1. Sn2Si3CGe4(010) [Cm, No. 8], 7.8 Å film: PET-OMat-S (machine-learned potential) E_surf 0.60 J/m2
2. dhcp cobalt(0001) [P6_3/mmc, No. 194], 6.0 Å film: DFT (PBE) (remark: doubtful: it includes the strain energy of another functional's geometry) E_surf 2.15 J/m2; vs observed: Co (phase not stated): mean surface energy = 1.95 J/m² (at melting point)
3. Ta3GeSi5(001) [C2, No. 5], 13.3 Å film: PET-OMat-S (machine-learned potential) E_surf 2.01 J/m2
4. In2Cu3ScO6(010) [C2/m, No. 12], 4.9 Å film: r²SCAN+rVV10 E_surf 1.29 J/m2
5. PbSbS2Br [C2/m], (100) surface, 6.8 Å film: DFT (r2SCAN) E_surf 0.27 J/m2
6. AlGaInAs3(11-20) [P3m1, No. 156], 10.4 Å film: PET-MAD-S 1.6+D3(BJ) (machine-learned potential) E_surf 0.79 J/m2
7. PtNiSi2 [P4mm], (110) surface, 6.9 Å film: revPBE (remark: doubtful: it includes the strain energy of another functional's geometry) E_surf 0.74 J/m2
8. ZnMg4O5(010) [Immm, No. 71], 8.4 Å film: DFT (PBEsol) E_surf 0.96 J/m2